Simulation summary

crystal; system; method; remark; result
hydroxylated ZrO₂(1̄11) in the monoclinic phase, with 4.5 bridging OH/nm²; "reaction [C6H5N]H* + MoO2Cl2 → [C6H5N]MoO2Cl* + HCl at a full inhibitor layer of aniline (bound by aniline + OH* → C6H6N* + H2O; 2.3 per nm²), less one molecule per cell,, 1.33 nm² cell, gas at 10 Pa"; transition-state theory on rev-vdW-DF2//r2SCAN+rVV10; "not checked against measurements; an upper limit; with estimated vibrations"; log10 of the reaction probability at 400 °C 0.0
the gas-phase abstraction Ru(EtCp)(dmpd) + CH3 → Ru(cyclo[C(CH2CH2)CHCHCHCH])(dmpd) + CH4; dmpd: 2,4-dimethylpentadienyl; transition-state theory with Eckart tunneling on ωB97M-V//ωB97X-D3(BJ); not checked against measurements; "log10 of the ratio of reaction rate to collision rate at 100 °C in the high-pressure limit -11.4; log10 of the ratio of reaction rate to collision rate at 200 °C in the high-pressure limit -10.0; log10 of the ratio of reaction rate to collision rate at 300 °C in the high-pressure limit -9.1; log10 of the ratio of reaction rate to collision rate at 400 °C in the high-pressure limit -8.4"
bare a-HfO₂; "reaction [C6H5N]H* + MoCl5 → [C6H5N]MoCl4* + HCl at a full inhibitor layer of aniline (bound by aniline → C6H6N* + H*; 1.7 per nm²), less one molecule per cell,, 1.19 nm² cell, gas at 10 Pa"; transition-state theory on rev-vdW-DF2//r2SCAN+rVV10; "not checked against measurements; an upper limit; one patch of a glass that a learned potential made; the reference layer relaxed to a lower form; with estimated vibrations"; log10 of the reaction probability at 400 °C 0.0
gas-phase reaction MoOF4 + Si(CH3)(OSiH3)3 → Mo(OSi(OSiH3)3)(CH3)F4; "second reactant: a molecular model of a methyl; surface modeled: a low-k organosilicate"; transition-state theory with Eckart tunneling on ωB97M-V//ωB97X-D3(BJ); not checked against measurements; "log10 of the ratio of reaction rate to collision rate at 100 °C in the high-pressure limit -35.7; log10 of the ratio of reaction rate to collision rate at 200 °C in the high-pressure limit -29.6; log10 of the ratio of reaction rate to collision rate at 300 °C in the high-pressure limit -25.6; log10 of the ratio of reaction rate to collision rate at 400 °C in the high-pressure limit -22.7"
clean (111) surface of copper; "reaction C2H3O2* + NH3 → AcOH + NH2* at a full inhibitor layer of acetic acid (bound by AcOH → C2H3O2* + ½ H2; 6.7 per nm²), 1.48 nm² cell, gas at 10 Pa"; transition-state theory on rev-vdW-DF2//r2SCAN+rVV10; "r2SCAN+rVV10 missed its lab check on layers' densities and losses; other bonds change too"; log10 of the reaction probability at 250 °C -8.6
the gas-phase ligand exchange MoF6 + SiH2Cl2 → MoClF5 + SiH2ClF; -; transition-state theory with Eckart tunneling on ωB97M-V//ωB97X-D3(BJ); not checked against measurements; "log10 of the ratio of reaction rate to collision rate at 100 °C in the high-pressure limit -20.0; log10 of the ratio of reaction rate to collision rate at 200 °C in the high-pressure limit -17.0; log10 of the ratio of reaction rate to collision rate at 300 °C in the high-pressure limit -14.9; log10 of the ratio of reaction rate to collision rate at 400 °C in the high-pressure limit -13.5"
amorphous Ta2O5 with 4.7 OH per nm²; "reaction O-H* + HfCl4 → O-HfCl3* + HCl at a full inhibitor layer of bis(dimethylamino)dimethylsilane (bound by SiMe2(NMe2)2 + H* → SiC4H12N* + C2H7N; 3.1 per nm²), less one molecule per cell,, 1.27 nm² cell, gas at 10 Pa"; transition-state theory on HSE06-D3(BJ)//r2SCAN+rVV10; "not checked against measurements; one patch of a glass that a learned potential made; other bonds change too; the slab has a lower form; with estimated vibrations"; log10 of the reaction probability at 250 °C -1.3
gas-phase formation of CrH(O)₂Cl and BH₂Cl from CrO₂Cl₂ and BH₃ via ligand exchange; -; transition-state theory with Eckart tunneling on ωB97M-V//ωB97X-D3(BJ); "not checked against measurements; overstated, as the saddle lies below the reactants"; "log10 of the ratio of reaction rate to collision rate at 100 °C in the high-pressure limit -2.8; log10 of the ratio of reaction rate to collision rate at 200 °C in the high-pressure limit -3.0; log10 of the ratio of reaction rate to collision rate at 300 °C in the high-pressure limit -3.2; log10 of the ratio of reaction rate to collision rate at 400 °C in the high-pressure limit -3.3"
the gas-phase reaction Ru(C2H5)Cp(CO) + Si(OOH)(OSiH3)3 → RuH(OOSi(OSiH3)3)(C2H5)Cp(CO); "second reactant: a molecular model of a hydroperoxide; surface modeled: silica"; transition-state theory with Eckart tunneling on ωB97M-V//ωB97X-D3(BJ); not checked against measurements; "log10 of the ratio of reaction rate to collision rate at 100 °C in the high-pressure limit -15.1; log10 of the ratio of reaction rate to collision rate at 200 °C in the high-pressure limit -13.6; log10 of the ratio of reaction rate to collision rate at 300 °C in the high-pressure limit -12.5; log10 of the ratio of reaction rate to collision rate at 400 °C in the high-pressure limit -11.8"
vapor-phase conversion of Co(CO)₂(NO) into Co(SiH₃)₂(CO)₂(NO) via Si₂H₆ oxidative addition; -; transition-state theory with Eckart tunneling on ωB97M-V//ωB97X-D3(BJ); "this method missed its lab check on rates; spin-contaminated; overstated, as the saddle lies below the reactants; may be far slower at low pressure"; "log10 of the ratio of reaction rate to collision rate at 100 °C in the high-pressure limit -6.3; log10 of the ratio of reaction rate to collision rate at 200 °C in the high-pressure limit -6.3; log10 of the ratio of reaction rate to collision rate at 300 °C in the high-pressure limit -6.4; log10 of the ratio of reaction rate to collision rate at 400 °C in the high-pressure limit -6.4"
the gas-phase reaction MoOCl4 + SiF(OH)(OSiH3)2 → Mo(OSiF(OSiH3)2)(OH)Cl4; "second reactant: a molecular model of a silanol beside a fluoride; surface modeled: silica"; transition-state theory with Eckart tunneling on ωB97M-V//ωB97X-D3(BJ) (ωB97X-V for some structures); not checked against measurements; "log10 of the ratio of reaction rate to collision rate at 100 °C in the high-pressure limit -21.1; log10 of the ratio of reaction rate to collision rate at 200 °C in the high-pressure limit -18.3; log10 of the ratio of reaction rate to collision rate at 300 °C in the high-pressure limit -16.4; log10 of the ratio of reaction rate to collision rate at 400 °C in the high-pressure limit -15.1"
the gas-phase reaction Hf(CH3O)3Cp + Si(NH2)4 → Hf(NHSi(NH2)3)(CH3O)3 + CpH; "second reactant: a molecular model of an amino group; surface modeled: silicon nitride"; transition-state theory with Eckart tunneling on ωB97M-V//ωB97X-D3(BJ); "not checked against measurements; another of the model's groups binds in the highest saddle, which may lie too low"; "log10 of the ratio of reaction rate to collision rate at 100 °C in the high-pressure limit -14.4; log10 of the ratio of reaction rate to collision rate at 200 °C in the high-pressure limit -12.8; log10 of the ratio of reaction rate to collision rate at 300 °C in the high-pressure limit -11.8; log10 of the ratio of reaction rate to collision rate at 400 °C in the high-pressure limit -11.0"
gas-phase protolysis Ir(MeCp)(cod) + CH3OH → Ir(CH3O)(cod) + MeCpH; MeCpH: 1-methylcyclopentadiene, cod: 1,5-cyclooctadiene; transition-state theory with Eckart tunneling on ωB97M-V//ωB97X-D3(BJ); "this method missed its lab check on rates; part of the path wasn't followed, so the barrier may be higher"; "log10 of the ratio of reaction rate to collision rate at 100 °C in the high-pressure limit -25.8; log10 of the ratio of reaction rate to collision rate at 200 °C in the high-pressure limit -20.1; log10 of the ratio of reaction rate to collision rate at 300 °C in the high-pressure limit -16.7; log10 of the ratio of reaction rate to collision rate at 400 °C in the high-pressure limit -14.8"
bare TiN(100); "reaction [C4H9O3P]H* + RuCp2 → [C4H9O3P]Ru(C5H5)* + CpH (RuCp2 = bis(cyclopentadienyl)ruthenium) at a full inhibitor layer of butylphosphonic acid (bound by BuPO3H2 → PC4H10O3* + ½ H2; 5.6 per nm²), 1.78 nm² cell, gas at 10 Pa"; transition-state theory on rev-vdW-DF2//r2SCAN+rVV10; "not checked against measurements; from a constrained structure, not a true saddle; with estimated vibrations"; log10 of the reaction probability at 250 °C -88.3
gas-phase reaction HCl + SiH3OSiOSiH3 → SiHCl(OSiH3)2; "second reactant: a molecular model of a twofold Si, which is a silylene; surface modeled: silica"; transition-state theory with Eckart tunneling on ωB97M-V//ωB97X-D3(BJ); not checked against measurements; "log10 of the ratio of reaction rate to collision rate at 100 °C in the high-pressure limit -11.5; log10 of the ratio of reaction rate to collision rate at 200 °C in the high-pressure limit -9.9; log10 of the ratio of reaction rate to collision rate at 300 °C in the high-pressure limit -8.9; log10 of the ratio of reaction rate to collision rate at 400 °C in the high-pressure limit -8.1"
Cu₂O(100) with 5.6 bridging OH/nm² (model of native copper oxide); "reaction [C4H9O3P]H* + MoCl5 → [C4H9O3P]MoCl4* + HCl at a full inhibitor layer of butylphosphonic acid (bound by BuPO3H2 + OH* → PC4H10O3* + H2O; 5.6 per nm²), 1.43 nm² cell, gas at 10 Pa"; transition-state theory on r2SCAN+rVV10; "not checked against measurements; from a constrained structure, not a true saddle; with estimated vibrations"; log10 of the reaction probability at 400 °C -32.5
gas-phase reaction MoOF4 + Si(OH)2(OSiH3)2 → Mo(OSi(OH)(OSiH3)2)(OH)F4; "second reactant: a molecular model of a geminal silanol; surface modeled: silica"; transition-state theory with Eckart tunneling on ωB97M-V//ωB97X-D3(BJ); not checked against measurements; "log10 of the ratio of reaction rate to collision rate at 100 °C in the high-pressure limit -18.5; log10 of the ratio of reaction rate to collision rate at 200 °C in the high-pressure limit -16.2; log10 of the ratio of reaction rate to collision rate at 300 °C in the high-pressure limit -14.6; log10 of the ratio of reaction rate to collision rate at 400 °C in the high-pressure limit -13.4"
the gas-phase ligand exchange TiBr4 + SiH3N(CH3)2 → Ti(N(CH3)2)Br3 + SiH3Br; -; transition-state theory with Eckart tunneling on ωB97M-V//ωB97X-D3(BJ); not checked against measurements; "log10 of the ratio of reaction rate to collision rate at 100 °C in the high-pressure limit -12.4; log10 of the ratio of reaction rate to collision rate at 200 °C in the high-pressure limit -11.1; log10 of the ratio of reaction rate to collision rate at 300 °C in the high-pressure limit -10.2; log10 of the ratio of reaction rate to collision rate at 400 °C in the high-pressure limit -9.6"
the gas-phase ligand exchange SiF4 + AlCl3 → SiClF3 + AlCl2F; -; transition-state theory with Eckart tunneling on ωB97M-V//ωB97X-D3(BJ); not checked against measurements; "log10 of the ratio of reaction rate to collision rate at 100 °C in the high-pressure limit -8.0; log10 of the ratio of reaction rate to collision rate at 200 °C in the high-pressure limit -7.3; log10 of the ratio of reaction rate to collision rate at 300 °C in the high-pressure limit -6.9; log10 of the ratio of reaction rate to collision rate at 400 °C in the high-pressure limit -6.6"
gas-phase reaction HN(CH3)2 + Si(OCH3)(OSiH3)3 → CH3OH + Si(OSiH3)3(N(CH3)2); "second reactant: a molecular model of a methoxy group; surface modeled: silica"; transition-state theory with Eckart tunneling on ωB97M-V//ωB97X-D3(BJ); not checked against measurements; "log10 of the ratio of reaction rate to collision rate at 100 °C in the high-pressure limit -20.6; log10 of the ratio of reaction rate to collision rate at 200 °C in the high-pressure limit -17.9; log10 of the ratio of reaction rate to collision rate at 300 °C in the high-pressure limit -16.1; log10 of the ratio of reaction rate to collision rate at 400 °C in the high-pressure limit -14.9"
vapor-phase H₂O addition to WOCl₄ producing W(OH)₂Cl₄; -; transition-state theory with Eckart tunneling on ωB97M-V//ωB97X-D3(BJ); "not checked against measurements; may be far slower at low pressure"; "log10 of the ratio of reaction rate to collision rate at 100 °C in the high-pressure limit -16.5; log10 of the ratio of reaction rate to collision rate at 200 °C in the high-pressure limit -14.1; log10 of the ratio of reaction rate to collision rate at 300 °C in the high-pressure limit -12.4; log10 of the ratio of reaction rate to collision rate at 400 °C in the high-pressure limit -11.1"
gas-phase reaction SiCl3(CH2CH2CH3) + Si(NH2)3 → SiCl2(CH2CH2CH3) + SiCl(NH2)3; "second reactant: a molecular model of a K centre, which is a threefold Si with an unpaired electron; surface modeled: silicon nitride"; transition-state theory with Eckart tunneling on ωB97M-V//ωB97X-D3(BJ); not checked against measurements; "log10 of the ratio of reaction rate to collision rate at 100 °C in the high-pressure limit -11.7; log10 of the ratio of reaction rate to collision rate at 200 °C in the high-pressure limit -10.6; log10 of the ratio of reaction rate to collision rate at 300 °C in the high-pressure limit -9.9; log10 of the ratio of reaction rate to collision rate at 400 °C in the high-pressure limit -9.3"
clean (111) surface of platinum; "reaction Mo(NMe2)4 → C8H23MoN4* + H* (by C-H scission; Mo(NMe2)4 = tetrakis(dimethylamido)molybdenum), 1.07 nm² cell, gas at 10 Pa"; transition-state theory on r2SCAN+rVV10; "this method missed its lab check on sticking probabilities; its electronic state is in doubt; with estimated vibrations"; log10 of the reaction probability at 250 °C 0.0
vapor-phase conversion of Ir(CH₂CHCH₂)(CO)₂ into Ir(CH₂CHCH₂)(SiH₃)₂(CO)₂ via Si₂H₆ oxidative addition; -; transition-state theory with Eckart tunneling on ωB97M-V//ωB97X-D3(BJ); "this method missed its lab check on rates; may be far slower at low pressure"; "log10 of the ratio of reaction rate to collision rate at 100 °C in the high-pressure limit -9.4; log10 of the ratio of reaction rate to collision rate at 200 °C in the high-pressure limit -8.6; log10 of the ratio of reaction rate to collision rate at 300 °C in the high-pressure limit -8.0; log10 of the ratio of reaction rate to collision rate at 400 °C in the high-pressure limit -7.7"